* monoclinic calcium disilicide [C2/m, No. 12], Ca-site Sr (Sr_Ca), 1 of 12 replaced: DFT-r2SCAN a 6.656 angstrom, b-axis length 3.843 angstrom, unit cell dimension c 5.759 angstrom, average of the 8 shortest interatomic distances from the doping site 3.155 angstrom, relative variation of the volume per atom 0.972 %
* trigonal AlGaN2 [P3m1, No. 156], (11-20) slab, thickness t = 7.9 Å: DFT-PBEsol ionisation energy 5.74 eV
* ScN, (001) film, about 11 Å thick, with Al for the outermost Sc: DFT-PBE ionisation energy 5.35 eV
* monoclinic As3Ga7Sb4 [Cm, No. 8]: DFT-PBEsol calculated energy gap between occupied and unoccupied states 0.000 eV
* orthorhombic CaHfSi2 [Amm2, No. 38], (010) slab, thickness t = 10.0 Å: DFT (LDA) average nearest-neighbor distance ⟨d_NN⟩ 2.590 angstrom, slab thickness d between the centres of the outermost atoms 8.697 angstrom, shortest interatomic contact 2.369 angstrom
* NaBi3 [P63/mmc]: rev-vdW-DF2 DOS near E_F (about ±0.4 eV) 0.415 states/eV per atom
* cubic potassium hexafluorochromate(IV) [Fm-3m, No. 225]: LAK (remark: doubtful) DOS near E_F (about ±0.4 eV) 0.420 states/eV per atom, spin polarization around the Fermi energy 100 %
* rhombohedral AlCInTe [R3m, No. 160], (11-20) slab, thickness t = 3.9 Å: DFT-PBEsol electron affinity (EA) 3.75 eV